Calculated properties

polar orthorhombic (Pca21) ZrO2 with Sr on 6.25% of the cation sites and Mo on 6.25% of the cation sites (zero stress, single Zr28Sr2Mo2O64 SQS, single domain, axis 1 ∥ long axis, axis 3 ∥ P (fluorite reference)) was studied in r2SCAN meta-GGA (remark: not checked against measurements; the polar phase is strongly distorted; functionals disagree widely), where its piezoelectric modulus e33 equals -6.66 C/m2.
Within DFT (PBEsol), polar orthorhombic (Pca21) ZrO2 with Y on 6.25% of the cation sites, Ce on 3.12% of the cation sites and compensating vacancies on 1.56% of the O sites (stress-free, one quasi-random Zr29Y2CeO63 cell, single domain, axis 1 the long one and 3 along the polarization as counted from fluorite) (remark: not checked against measurements) is found to have a piezoelectric modulus e33 of -1.34 C/m2, a piezoelectric modulus e31 of -1.00 C/m2, a piezoelectric modulus e32 of -1.63 C/m2, a piezoelectric modulus e15 of -0.12 C/m2 and a piezoelectric modulus e24 of 0.78 C/m2.
Pca2₁ HfO2 with Ce on 12.5% of cation sites, the dopants filling neighbouring cation planes one after another along b (zero stress, Hf28Ce4O64 supercell, single domain, axis 1 ∥ long axis, axis 3 ∥ P (fluorite reference)) was studied in HSE06 hybrid DFT (remark: not checked against measurements), where its piezoelectric modulus e33 equals -1.59 C/m2, its piezoelectric modulus e31 equals -1.85 C/m2, its piezoelectric modulus e32 equals -1.34 C/m2, its piezoelectric modulus e15 equals -0.27 C/m2 and its piezoelectric modulus e24 equals 0.56 C/m2.
Within r²SCAN+rVV10, polar o-ZrO2 with 6.25% of the cations replaced by Y and 1.56% of the O sites left vacant as compensation (single-domain (111) epitaxial film at -2% in-plane biaxial strain, single Zr30Y2O63 SQS, 1 ∥ long axis, 3 ∥ polarization defined relative to the fluorite phase) (remark: not checked against measurements) is found to have a piezoelectric modulus e33 of -2.05 C/m2, a piezoelectric modulus e31 of -0.77 C/m2, a piezoelectric modulus e32 of -1.99 C/m2, a piezoelectric modulus e15 of -0.07 C/m2 and a piezoelectric modulus e24 of 0.78 C/m2.
polar o-ZrO2 with 6.25% of the cations replaced by Nd and 1.56% of the O sites left vacant as compensation (zero stress, single Zr30Nd2O63 SQS, single domain, axis 1 ∥ long axis, axis 3 ∥ P (fluorite reference)) was studied in r²SCAN+rVV10 (remark: not checked against measurements), where its piezoelectric modulus e33 equals -1.73 C/m2, its piezoelectric modulus e31 equals -1.54 C/m2, its piezoelectric modulus e32 equals -1.93 C/m2, its piezoelectric modulus e15 equals -0.24 C/m2 and its piezoelectric modulus e24 equals 0.70 C/m2.
polar orthorhombic (Pca21) Hf0.5Zr0.5O2 with Y on 6.25% of the cation sites, Ce on 3.12% of the cation sites and compensating vacancies on 1.56% of the O sites (stress-free, one quasi-random Zr15Hf14Y2CeO63 cell, single domain, axis 1 the long one and 3 along the polarization as counted from fluorite) was studied in r2SCAN meta-GGA (remark: not checked against measurements), where its piezoelectric modulus e33 equals -1.23 C/m2, its piezoelectric modulus e31 equals -1.46 C/m2, its piezoelectric modulus e32 equals -1.56 C/m2, its piezoelectric modulus e15 equals -0.19 C/m2 and its piezoelectric modulus e24 equals 0.64 C/m2.
wurtzite Al0.75Sc0.25N with Ga on 25% of the cation sites (stress-free, one quasi-random Al24Sc12Ga12N48 cell, single domain) was studied in DFT (PBEsol) (remark: not checked against measurements), where its piezoelectric modulus e33 equals 1.96 C/m2, its piezoelectric modulus e31 equals -0.66 C/m2, its piezoelectric modulus e15 equals -0.29 C/m2 and its piezoelectric modulus e31,f of a laterally clamped film equals -1.65 C/m2.
Within r2SCAN meta-GGA, Ga-Y co-doped wurtzite AlN with 4.17% Ga and 4.17% Y on the cation sites (stress-free, Al44Ga2Y2N48 SQS supercell, one configuration, monodomain) (remark: not checked against measurements) is found to have a piezoelectric modulus e33 of 1.50 C/m2, a piezoelectric modulus e31 of -0.59 C/m2, a piezoelectric modulus e15 of -0.33 C/m2 and a piezoelectric modulus e31,f of a laterally clamped film of -1.05 C/m2.
polar orthorhombic (space group No. 29) Hf0.5Zr0.5O2 co-substituted with Al (3.12% of cation sites) and Y (3.12% of cation sites) plus compensating O-site vacancies (1.56% of O sites) (zero stress, single Hf15Zr15AlYO63 SQS, single domain, axis 1 ∥ long axis, axis 3 ∥ P (fluorite reference)) was studied in DFT (PBEsol) (remark: not checked against measurements), where its piezoelectric modulus e33 equals -1.42 C/m2, its piezoelectric modulus e31 equals -1.56 C/m2, its piezoelectric modulus e32 equals -1.52 C/m2, its piezoelectric modulus e15 equals -0.19 C/m2 and its piezoelectric modulus e24 equals 0.79 C/m2.
Mg-Hf co-doped wurtzite GaN with 12.5% Mg and 12.5% Hf on the cation sites (stress-free, Ga36Mg6Hf6N48 SQS supercell, one configuration, monodomain) was studied in r2SCAN meta-GGA (remark: not checked against measurements), where its piezoelectric modulus e33 equals 1.42 C/m2, its piezoelectric modulus e31 equals -0.50 C/m2, its piezoelectric modulus e15 equals -0.25 C/m2 and its piezoelectric modulus e31,f of a laterally clamped film equals -1.06 C/m2.
Within DFT (PBEsol), polar o-Hf0.5Zr0.5O2 with 12.5% of the cations replaced by Ga and 3.12% of the O sites left vacant as compensation (single-domain (111) epitaxial film at 0% in-plane biaxial strain, single Hf14Zr14Ga4O62 SQS, 1 ∥ long axis, 3 ∥ polarization defined relative to the fluorite phase) (remark: not checked against measurements) is found to have a piezoelectric modulus e33 of -1.29 C/m2, a piezoelectric modulus e31 of -1.44 C/m2, a piezoelectric modulus e32 of -1.60 C/m2, a piezoelectric modulus e15 of -0.11 C/m2 and a piezoelectric modulus e24 of 0.61 C/m2.
wurtzite-structure AlN with 16.7% of its cation sites occupied by In ((0001) thin film under +1% biaxial strain, one quasirandom Al40In8N48 supercell, monodomain state) was studied in r²SCAN+rVV10 (remark: not checked against measurements), where its piezoelectric modulus e33 equals 1.55 C/m2, its piezoelectric modulus e31 equals -0.54 C/m2, its piezoelectric modulus e15 equals -0.29 C/m2 and its piezoelectric modulus e31,f of a laterally clamped film equals -1.02 C/m2.